crystal & symmetry & case & method & remark & number of unpaired electrons in the +4 charge state & number of unpaired electrons in the +2 charge state & number of unpaired electrons in the +1 charge state & number of unpaired electrons in the 0 charge state & number of unpaired electrons in the -1 charge state & number of unpaired electrons in the -2 charge state \\
\hline
HfZrO4 & P21 & interstitial C, an ordered alloy & r2SCAN & the spin is unsure; a lower state may be missing & 0.0 & 0.0 & 1 & 0.0 & 1 & 0.0 \\